Computed values

An O atom (bonded to 2 In, 1 Ga and 1 Zn; 2.90 Å from the defect) at interstitial H (charge +1; as a hydroxyl; nearest metals In at 2.5 Å, Zn at 2.5 Å, Zn at 2.8 Å, In at 2.9 Å and In at 3.0 Å) in amorphous In-Ga-Zn-O (In:Ga:Zn = 3:2:1) was studied in HSE06 on r2SCAN geometries (remark: such values missed their lab check; a learned potential made the glass), where its nuclear quadrupole coupling constant C_Q of ¹⁷O equals -2.18 MHz.
The etch step *HfBr2 + HBr(g) → *HfBr2-Br + H (on 1 O), where Br is shared with Hf (HBr splitting its H-Br bond; once the site has reacted with 2 HBr) on clean (001) facet of m-HfO₂ (simulation cell with a 1.06 nm² cross-section parallel to the surface) was studied in r2SCAN+rVV10 (remark: not checked against measurements; the surface is metastable, as it has a lower form), where its adsorption energy of the unreacted molecule (negative = exothermic) equals -0.33 eV.
Within one-shot HSE06 on r2SCAN+rVV10 orbitals and geometries, an isolated AlN(0001) slab of 2 cation planes built from the P6_3mc wurtzite phase (2×2 in-plane cell, positive termination decorated with F⁻ and negative termination with H⁺, 3 of each per 33 Å²) (remark: this method missed its lab check; sensitive to the arrangement of H; the k-mesh can miss a band edge) is found to have a bulk-referenced ionization potential of the positively polarized surface of 8.11 eV.
Within DD-RSH-CAM, substitutional hydrogen on the arsenic site (H(As)) in Al₂SbAs in No. 115 (chemically ordered alloy) (remark: a charge may not be stable; a further charge may be stable) is found to have a minimum stable charge state of -2 e.
Within RPBE//r2SCAN+rVV10, the reaction H* + H* → H2(g) (recombinative desorption) at two bonded surface atoms (Ga-H and N-H) on otherwise bare GaN(101̄0) surface under +1.5% biaxial strain (cell cross-section 1.35 nm² parallel to the surface) (remark: not checked against measurements) is found to have a reaction energy to the separated products of 1.55 eV, a reaction energy to the adsorbed products, before desorption of 1.59 eV and an energy of desorption of the gaseous product of -0.04 eV.
Within r2SCAN on r2SCAN+rVV10 geometries, an unsupported (101) nanosheet comprising 8 cationic layers of m-Hf₀.₅Zr₀.₅O₂ (P21/c) (layered Hf/Zr ordering, 2 adsorbed H₂O per face, 41 Å² surface cell) (remark: not checked against measurements; sensitive to the arrangement of H) is found to have a size of the vacuum-level shift from one face to the other of 0.01 eV.
The reaction Ga-O + H2O → Ga-OH + H-O of one molecule with one Ga-O bond in InGaZnO₄ (amorphous) (for a representative 1.84 Å bond between the Ga under attack (bound to 4 O) and the leaving-group O (bound to 2 Ga and 1 Zn, at 115° and 122° to the bond)) was studied in r2SCAN+rVV10 (remark: a learned potential made the glass; other bonds change too; the attacked bond doesn't fully break), where its ΔZPE of reaction (vs. free molecule + bare glass) equals 0.13 eV.
Within hybrid DFT (HSE06), a defect pair of substitutional yttrium on the hafnium site and substitutional aluminum on the silicon site (Y(Hf)–Al(Si)) in zircon-type HfSiO₄ (charge -1, spin 1/2, about Cs symmetry, nucleus: Hf with 8 O at 2.02 to 2.30 Å, 4.47 Å from the atom with the most spin) is found to have a Voronoi spin population of the atom of -0.001 electrons and a d-orbital spin population in the atom's PAW sphere of -0.001 electrons.
the elementary step Si₂H₆* → SiH₃SiH₂* + H* on the Cl-precovered (6.3 per nm²) Si-terminated PtSi(011) surface, axes b < a < c (1.58 nm² of surface per periodic cell) was studied in harmonic transition-state theory on r2SCAN+rVV10//rev-vdW-DF2 (remark: the same calculation in rev-vdW-DF2 missed its lab check on clean surfaces' barriers), where its decadic logarithm of the forward rate coefficient in s⁻¹ at 200 °C equals 5.6, its decadic logarithm of the forward rate coefficient in s⁻¹ at 300 °C equals 6.5, its decadic logarithm of the forward rate coefficient in s⁻¹ at 400 °C equals 7.2 and its log10 of the reactive sticking coefficient at 300 °C, neglecting site blocking by the layer equals -6.7.
Within rev-vdW-DF2, a 3-atom Bi cluster on monolayer MoTe2 (unreacted with the surface) (remark: the same calculation in r2SCAN+rVV10 missed its lab check) is found to have an E_upright/heaped − E_flat of 1.01 eV.
Within HSE06 (relaxed in HSE06), substitutional N on the O site in amorphous Ga-Zn-O (Ga:Zn = 1:1) (at an O site with original Ga–O bonds of 1.85 and 1.89 Å and Zn–O bonds of 2.12 and 2.25 Å) (remark: a learned potential made the glass; not checked against measurements, and a related check on crystals missed; the RPA puts such levels lower in energy; one site in one model) is found to have a trap depth E_c − E_t (+1/−1) of 1.57 eV.
Zn-doped InAlP₂ (P-4m2, 1.4×10²¹ cm⁻³, 12.5% of Al sites substituted) (ordered alloy supercell, periodic charge-neutral doping, pristine r2SCAN lattice constants, SOC not included) was studied in LAK on r2SCAN geometries (remark: not checked against measurements), where its zone-folding-corrected Fermi velocity ratio v_F(doped)/v_F(undoped band) equals 1.02, its band-unfolding weight on the Fermi surface equals 74 %, its Zn-projected weight of the band at E_F equals 5.0 % and its Fermi-surface band character from the original atom on the dopant site, before substitution equals 0.7 %.
Within harmonic transition-state theory on rev-vdW-DF2, TiCl₄* → TiCl₃* + Cl* on Si-terminated C54-TiSi₂(111) with 17.6 H/nm² preadsorbed (1.36 nm² of surface per periodic cell) (remark: this method missed its lab check on clean surfaces' barriers; the layer has a lower arrangement that the search missed; the barrier may be too high, as the path starts above the reactants' lowest state; the surface itself rearranges; the search may have missed a lower arrangement of the layer; may include a further rebuilding of the surface; may be too fast, as any rise to the separated fragments isn't counted) is found to have a log10 of the reactive sticking coefficient at 300 °C, neglecting site blocking by the layer of -7.1.
the protolytic cleavage of a ligand from HfI₄ by CH₃C(O)OH yielding Hf(CH₃C(O)O)I3 and HI in the gas phase was studied in ωB97X-D3(BJ), where its newly formed Hf–O bond distance in product 1 equals 2.14 Å, its Mayer bond index for the Hf-O bond formed in the first product equals 1.20, its Hirshfeld partial charge on the Hf atom of the first product equals 0.51 e, its H-I distance (new bond, second product) equals 1.61 Å and its H–I Mayer bond order in the second product (new bond) equals 0.99.
Within r2SCAN on r2SCAN+rVV10 geometries, a Si atom (in SiH2; bonded to 2 H, and to 3 Al of the surface) of the adsorbed product of the step SiH2Cl* → SiH2* + Cl* (earlier: SiH2Cl2 dissociates at its bond to Cl) on clean Al(111) (adsorption density 0.91 nm⁻²) (remark: the product may have lower forms) is found to have a ground-state Bader charge of Si of 0.21 e, a net Bader charge of the core-ionized silicon atom, core-hole charge included of -0.29 e and an adsorbate Bader electron gain in the core-hole state (overstates charge transfer) of 0.85.
the reaction MoO2F2* → MoOF2* + O* on Mo(110) precovered with 7.1 CH3 per nm² (1.12 nm² cell) was studied in optB88-vdW//rev-vdW-DF2 (remark: the same calculation in rev-vdW-DF2 missed its lab check on clean surfaces' barriers), where its energy barrier for the surface reaction from the adsorbed initial state equals 0.77 eV and its energy of the activated complex relative to the reactant in the gas phase equals -2.23 eV.
Within HSE06 on r2SCAN geometries, a Ga atom (bonded to 4 O; 3.03 Å from the defect) at an O vacancy (charge +2; the missing O was bonded to 3 Ga; nearest metals Ga at 1.9 Å, Ga at 2.6 Å, Ga at 2.8 Å, Ga at 3.0 Å and Ga at 3.0 Å) in a-Ga-Zn-O (cation ratio Ga:Zn = 5:1) (remark: such values missed their lab check; a learned potential made the glass; includes a lasting rearrangement of the glass) is found to have a ⁷¹Ga quadrupolar coupling constant C_Q of 22.9 MHz.
the product complex of the gas-phase protolysis Co(Me-amd)2 + HCOOH → Co(Me-amd)(HCOO) + HMe-amd (quartet; HMe-amd: N,N'-dimethylacetamidine, Me-amd: N,N'-dimethylacetamidinate) was studied in ωB97X-D3(BJ), where its scissile Co–N bond distance equals 2.03 Å, its Co-N Mayer bond order (bond broken by the reaction) equals 0.47, its scissile H–O bond distance equals 1.78 Å, its H-O Mayer bond order (bond broken by the reaction) equals 0.10, its r_Co–O (bond formed during the reaction) equals 1.99 Å and its Co–O Mayer BO (bond made in the reaction) equals 0.61.
A freestanding 0.78-nm-thick (101̄0)-oriented thin film of TaSi₂ in No. 180 (atomic layers: 11, termination: Si on both faces, as-cut spacing to next Si layer: 0.66 Å, temperature: 300 K, transport direction: [12̄10]) was studied in DFT (r2SCAN) (remark: not checked against measurements), where its ballistic Landauer conductance per unit width at μ − E_F = -0.2 eV equals 4.08 G₀/nm, its ballistic Landauer conductance per unit width at μ − E_F = -0.1 eV equals 2.48 G₀/nm, its ballistic Landauer conductance per unit width at μ − E_F = +0.1 eV equals 2.99 G₀/nm and its ballistic Landauer conductance per unit width at μ − E_F = +0.2 eV equals 2.24 G₀/nm.
BP in No. 216 (sheared along [1̄1̄2] on (111), cell otherwise free to relax) was studied in DFT (r2SCAN), where its d(B–P) of the most stretched bond at shear strain γ = 0% equals 1.964 Å, its d(B–P) of the most stretched bond at shear strain γ = 1.4% equals 1.964 Å, its d(B–P) of the most stretched bond at shear strain γ = 3.5% equals 1.965 Å, its d(B–P) of the most stretched bond at shear strain γ = 7% equals 1.970 Å, its d(B–P) of the most stretched bond at shear strain γ = 10.5% equals 1.979 Å and its d(B–P) of the most stretched bond at shear strain γ = 14% equals 1.992 Å.
Within HSE06 on r2SCAN geometries, an In atom (bonded to 5 O; 3.64 Å from the defect) at interstitial H (charge +1; as a hydroxyl; nearest metals Zn at 2.3 Å, In at 2.6 Å, In at 2.7 Å, In at 2.8 Å and In at 3.0 Å) in a-In-Zn-O (cation ratio In:Zn = 2:1) (remark: such values missed their lab check, which had only other elements; a learned potential made the glass) is found to have a C_Q(¹¹⁵In) of 189 MHz.
Within DFT (r2SCAN), a defect pair of substitutional gallium and substitutional gallium (Ga(Si)–Ga(Si)) in Si (M_tot = 0 μ_B at q = 0, M_tot = 1 μ_B at q = -1) (remark: this method missed its lab check) is found to have an acceptor ionization energy (0/−1) of 0.27 eV and a trap depth E_c − E_t (0/−1) of 0.50 eV.
C on Si's site next to Hf on Si's site in β-Si3N4 in P63/m (charge +1, spin 1/2, about C1 symmetry, nucleus: N with 2 Si at 1.70 to 1.71 Å and 1 Hf at 1.99 Å, 2.67 Å from the atom with the most spin) was studied in DD-PBE0 on HSE06 geometries (remark: the sign means little, as η is near 1), where its C_Q(¹⁴N) equals 1.10 MHz.
Within DFT (r2SCAN), a Ga atom (bonded to 4 O at 1.81 to 1.88 Å) (the 2nd highest in coupling of 3 such) in amorphous In-Ga-Zn-O (In:Ga:Zn = 1:2:1) (melt-quench model no. 6, without defects) (remark: such values missed their lab check; a learned potential made the glass) is found to have a ⁷¹Ga quadrupolar coupling constant C_Q of 12.1 MHz and a η_Q of 0.73.
An In atom (with a share of the trapped electrons; neighbours O at 2.15, 2.16, 2.22 and 2.22 Å; nearest metal In at 2.73 Å; 2.15 Å from the defect) at an O vacancy holding one H (charge -1; as H on metal; the missing O was bonded to 3 In and 1 Ga; nearest metals In at 2.0 Å, Ga at 2.1 Å, In at 2.2 Å, In at 2.2 Å and Zn at 3.3 Å) in amorphous In-Ga-Zn-O (In:Ga:Zn = 3:1:2) was studied in DFT (r2SCAN) (remark: not checked against measurements; a learned potential made the glass; it may ionize in a larger cell; metals trap two of the electrons, and in HSE06 such forms are almost never as stable as charge +1; without the cell's charged background, about 0.2 eV higher per unit of positive charge; with the core hole its sign may differ), where its initial-state In 1s core-level binding energy shift relative to the In average in the defect-free film equals 0.14 eV and its defect-induced initial-state shift in the In 1s binding energy of the same atom equals -0.11 eV.
Within r2SCAN on r2SCAN+rVV10 geometries, a freestanding Hf₀.₅Zr₀.₅O₂ membrane with (100) faces and 6 cation layers, derived from the polar oIII polymorph (Pca2_1) (polar axis c, Hf and Zr in alternate planes, 1×2 cell, bare, doped with 1 Y for Hf and 1 interstitial H per 51 Å² cell, dopants in the middle layers) (remark: not checked against measurements; the doped film is only metastable; its sign can depend on which middle layer the dopants took) is found to have a doping-induced change in the vacuum-level step (face with the higher undoped vacuum level minus face with the lower) of -0.33 eV.
An In atom (with a share of the trapped electrons; neighbours O at 2.19, 2.20, 2.23, 2.27 and 2.29 Å; nearest metal In at 2.83 Å; 2.08 Å from the defect) at an O vacancy holding one H (charge -1; as H on metal; the missing O was bonded to 2 In and 2 Ga; nearest metals In at 1.8 Å, Ga at 2.0 Å, In at 2.1 Å, Ga at 2.5 Å and Ga at 3.7 Å) in a-In-Ga-O (cation ratio In:Ga = 1:2) was studied in DFT (r2SCAN) (remark: a learned potential made the glass; metals trap two of the electrons, and in HSE06 such forms are almost never as stable as charge +1), where its change in atomic-sphere s occupancy Δn_s (same atom, with the defect minus without) equals 0.08.
Substitutional beryllium on the gallium site (Be(Ga)) in CuAu-I ordered InGaAs₂ (In and Ga in alternate (001) planes (the real alloy is mostly random), charge -1, D2d symmetry, local vibrational mode: the highest of 2, 2-fold degenerate) was studied in RPBE at r2SCAN's lattice, where its harmonic vibrational frequency (64-site supercell, single k-point) equals 466 cm-1.
gaseous WF6 (name: tungsten hexafluoride) was studied in G0W0@ωB97X-D3(BJ)//ωB97X-D3(BJ) (remark: not checked against measurements), where its electron binding energy of occupied level 7, numbered downward from the highest with degenerate levels taken together equals 37.3 eV and its electron binding energy of occupied level 8, numbered downward from the highest with degenerate levels taken together equals 38.3 eV.
Within r2SCAN+rVV10//rev-vdW-DF2, the reaction Ru(dmbd)(CO)3* → Ru(CO)3* + dmbd* on Ru(0001) precovered with 10.1 H per nm² (1.59 nm² cell, dmbd: 2,3-dimethylbutadiene) (remark: the same calculation in rev-vdW-DF2 missed its lab check on clean surfaces' barriers; a ligand is bound by another atom than usual; the search may have missed a lower arrangement of the layer; a lower path may have been missed; only an estimate, as no saddle converged) is found to have an energy barrier for the surface reaction from the adsorbed initial state of 1.03 eV.
The etch step CF4(g) → CF3 (on 1 C) + F (on 1 C) (CF4 breaking its C-F bond) on clean C(100)-(2×1) diamond with symmetric dimers (computational cell spanning 1.01 nm² in the surface plane) was studied in rev-vdW-DF2//r2SCAN+rVV10 (remark: not checked against measurements; its electronic state is in doubt; r2SCAN+rVV10's magnetism here may be an artefact), where its adsorption energy of the pre-reaction complex (negative if exothermic) equals -0.19 eV and its energy change on forming the product from the separated reactants equals -1.71 eV.
Within rev-vdW-DF2//r2SCAN+rVV10, the reaction Si(acac)2* + Hacac(g) → Si(acac)3* + H* (on O) at a top Si atom (originally bonded to 4 O) on amorphous SiO₂ bearing 1.4 free OH groups per nm² (simulation cell with a 1.45 nm² cross-section parallel to the surface) (remark: not checked against measurements; a state may be metastable; another Si also takes a fifth neighbour, which the equation doesn't show; crowded by its periodic images; one patch of a glass that a learned potential made; the site is in a strained three-membered ring; the surface is metastable, as it has a lower form) is found to have a ΔE_rxn for the ligand-uptake step of -0.53 eV.